single Pd adatom on α-cristobalite SiO2(101) with 2.4 OSiMe3 and 2.4 OH per nm², prior to any reaction with the substrate; PBEsol (remark: the same calculation in r2SCAN+rVV10 missed its lab check; may include a change of the surface itself; an atom lies within the surface; rests on an intact structure that is metastable against reacting with the surface); adatom adsorption energy vs. free atom, sign chosen so that positive means bound: 2.02 eV
amorphous Si3N4 with 4.3 NH2 and 4.3 NH per nm², etch step (*N)SiF3 + HF(g) + H2O(g) → *NH + H2O(g) + SiF4(g) (HF breaking the last Si-N back bond, with H2O as the proton's relay; once the site has reacted with 2 HF), at the Si that starts bonded to F at 1.58, F at 1.58, F at 1.58 and N at 1.67 Å, whose 1.67 Å bond breaks, 1.16 nm² cell; rev-vdW-DF2//r2SCAN+rVV10 (remark: r2SCAN+rVV10 missed its lab check on barriers; a proton is already shared or passed in the adsorbed state; its edge-sharing tetrahedra may be unusually reactive; one patch of a glass that a learned potential made; one site of one small amorphous model; the surface is metastable, as it has a lower form); activation energy E_a with respect to the adsorbed reactant state: 1.40 eV
YAl3N4 (Cm), Li_{Al} center, ordered compound, not a random alloy, Wyckoff site 2a, 4 × N at d_avg = 1.95 Å; r2SCAN; r_min(Li–N), charge state q = 0: 1.95 Å; off-centre displacement of the Li atom at charge 0: 0.47 Å
AlCl3 adsorbed on the Al/Ru-terminated RuAl(110) surface; r2SCAN+rVV10//rev-vdW-DF2 (remark: the same calculation in rev-vdW-DF2 missed its lab check on binding energies; the slab's lower magnetic state isn't used); Gibbs adsorption energy within the harmonic approximation at 200 °C and 10 Pa: -1.35 eV; Gibbs adsorption energy within the harmonic approximation at 300 °C and 10 Pa: -1.10 eV; Gibbs adsorption energy within the harmonic approximation at 400 °C and 10 Pa: -0.86 eV
Zr–O bond cleavage by H3PO4 in the zirconium silicate cluster model ZrF3-OSi(OH)3 in aqueous solution, 3 extra explicit H2O, [etchant] = 1 M, incoming ligand coordinates to the metal first; ωB97M-V/SMD//B3LYP-D4 (remark: this method missed its lab check; includes the metal's uptake of water; the metal may hold too few waters; forms with a further bridge, which can be much lower, were left out); electronic energy of the entrance-channel complex relative to the separated-reactant asymptote: -143.5 kJ/mol; ΔE‡_el (separated reactants → TS1, Zr-O bond formation): -118.8 kJ/mol; electronic energy of the first intermediate (bond intact, new non-water ligand on the metal) relative to the separated reactants: -160.9 kJ/mol; second-step (H transfer) transition-state electronic energy relative to the reactants at infinite separation: -137.9 kJ/mol; electronic energy of the second intermediate (bond intact, new non-water ligand on the metal) relative to separated reactants: -155.2 kJ/mol; electronic energy of the third transition state (Zr–O bond breaking) with respect to the separated reactants: -136.6 kJ/mol
gallium(III) nitride, (B_{Ga} + Li_{i}) complex, charge +1, Cs symmetry, local vibrational mode: the 5th highest of 9, in a phonon gap; r2SCAN; KE(defect B)/KE(mode): 0.02; vibration angle of the defect's Li atom with respect to the c-axis: 25 °
HfSiO4 (I41/amd), F on O's site next to Ti on Hf's site, charge -1, spin 1, about Cs symmetry, nucleus: O with 1 Si at 1.60 Å, 1 Ti at 2.11 Å and 1 Hf at 2.13 Å, 2.11 Å from the atom with the most spin; r2SCAN on HSE06 geometries; nuclear quadrupole coupling constant of ¹⁷O: -2.44 MHz; Voronoi spin population of the atom: 0.040 electrons
magnesia, (Sc_{Mg} + Va_{Mg}) complex, q = -1; r2SCAN (remark: such values missed their lab check, which had only other elements); mean initial-state Mg 2p binding energy shift of 4 atoms at 3.8 Å from the defect centre, relative to the pristine crystal: -0.52 eV; Mg 2p XPS binding energy shift from the pristine host (initial-state approximation, one atom 4.3 Å away from the defect center): -0.53 eV; mean initial-state Mg 2p binding energy shift of 2 atoms at 4.5 Å from the defect centre, relative to the pristine crystal: -0.63 eV; mean initial-state Mg 2p binding energy shift of 2 atoms at 5.3 Å from the defect centre, relative to the pristine crystal: -0.65 eV
gas-phase WH3Br2···AlH3 adduct formed prior to ligand exchange to WH4Br and AlH2Br, spin multiplicity 2; PW6B95-D3(BJ)//ωB97X-D3(BJ) (remark: not checked against measurements; strong spin-orbit coupling is left out); enthalpy relative to the separated reactants at 298 K: -162.7 kJ/mol
AlN(0001), with three F for every four top Al atoms, after replacing 4.0 N per nm² by 3 F each, reaction N(surface) + 3/2 F2(g) → 3 F(surface) + 1/2 N2(g), periodic surface cell, 1.00 nm² in area; RPBE//r2SCAN+rVV10 (remark: not checked against measurements; a rebuilt layer, which a real surface needn't reach; the polar slab has an unscreened field); average reaction energy from zero to this coverage: -10.65 eV
SiH4* + F* → SiH3* + HF* step on Si-terminated WSi2(112) (tetragonal phase) at 16.9 nm⁻² F precoverage, slab area 1.24 × 10⁻¹⁴ cm² per cell; optB88-vdW//rev-vdW-DF2 (remark: the same calculation in rev-vdW-DF2 missed its lab check on clean surfaces' barriers; the surface itself rearranges; the layer rearranges into a higher form than its reference, and a lower one may exist; the layer has a lower arrangement that the search missed; may include a further rebuilding of the surface); E_a of the reverse step, with the products adsorbed apart as the reference: 1.52 eV
SrF2 (Fm-3m), fluorite-type structure, in tension along [110], other stresses relaxed; HSE06 on r2SCAN geometries (remark: the same calculation in r2SCAN missed its lab check; in r2SCAN an instability sets in before the peak); ideal tensile strength (ITS) estimate at the critical strain from r2SCAN: 10.2 GPa